When the reaction HfI3* + Cl* → Hf vacancy + HfClI3(g) at a top Hf atom (originally bonded to 4 O and 3 Cl) on m-HfO2(-111) chlorinated to 9.2 Cl per nm² (in-plane supercell area: 1.31 nm2) is calculated with r2SCAN+rVV10 (remark: not checked against measurements; includes the strain of a crowded layer; may include a rearrangement of the surface), the etch product desorption energy is 1.50 eV.
When As substituting for Si next to interstitial H in 4H-silicon carbide (P63mc, #186) (4H polytype, charge +1, spin 1/2, on the quasi-cubic site of Si, about Cs symmetry, nucleus: Si with 4 C at 1.87 to 1.89 Å, 3.04 Å from the atom with the most spin, mean of 2 alike) is calculated with HSE (remark: this charge is never the stable one), the Voronoi atomic spin population ρ is 0.019 electrons, the s-orbital spin population in the atom's PAW sphere is 0.003 electrons, the p-orbital spin population in the atom's PAW sphere is 0.005 electrons and the Nd↑ − Nd↓ in the atom's PAW sphere is 0.004 electrons.
When a surface Ga atom (bonded to 3 As, and to O of the adsorbate; 0.5 Å below the adsorbate-free surface's top heavy atom) beside intact adsorbed EtOH on bare, unpassivated (110) GaAs (θ = 0.74 nm⁻²) is calculated with PBEsol ΔSCF on r2SCAN+rVV10 geometries (remark: its lab check passed, but had no case like this; its calibration, in a metal, may not carry over), the BE(Ga 2p3/2) relative to E_vac of the surface prior to adsorption (single-line experimental calibration) is 1121.82 eV.
We ran rev-vdW-DF2 + harmonic transition-state theory on H out-diffusion at the Rh(111) surface (1.8 H/nm², most stable site at depth 2.15–4.3 Å → most stable subsurface site at depth ≤ 2.15 Å, no tunneling correction) and found that its log₁₀[k(200 °C)/s⁻¹] is 6.8, its log₁₀[k(300 °C)/s⁻¹] is 7.9 and its log₁₀[k(400 °C)/s⁻¹] is 8.6.